r2SCAN+rVV10 gives the band of the Ge-H stretch of GeH bonded to Ge and two Si (2 modes per cell) at the reacting site before the step H* + H* → H2(g) (at two bonded surface atoms (Ge-H and Ge-H)) on H-covered Si(110) (1.3 nm² cell) (remark: not checked against measurements; this method's intensities are noisy on Si and Ge, and weak ones by twofold or more) an infrared intensity (per cell, field normal to the surface) of 31 km/mol.